Calculated properties

- Al2 As5 B2 In4 Sb3 (space group P1, no. 1): LDA ΔE vs. Amm2 order 21.76 meV atom⁻¹